First-principles data

Formula & Case & Theory & Remark & Core-level Ru 3d5/2 binding-energy shift (relative to the substrate's own line) [eV] & Initial-state part of the Ru 3d5/2 shift (relative to the substrate's own line) [eV] & Final-state (screening) part of the Ru 3d5/2 shift (relative to the substrate's own line) [eV] \\
\hline
bare, unpassivated (110) RuAl & surface Ru atom (bonded to 6 Al and 4 Ru, and to C and S of the adsorbate; 0.2 Å above the adsorbate-free surface's top heavy atom) beside reacted thiophene (rearranged), coverage 1.00 per nm² & r2SCAN ΔSCF on r2SCAN+rVV10 geometries & its lab check passed, but had no case like this; other products may be lower & 0.65 & 0.66 & -0.01 \\